Calculated properties

crystal & functional & remark & ΔEf [Ti(s), CH₄(g), H₂O(g), H₂(g) reference] [eV] \\
\hline
Ti(CH3CH(CH3)O)(CH3C(CH3)O) adsorbed on N/Ti-terminated TiN(100) & rev-vdW-DF2 & this method missed its lab check & 1.62 \\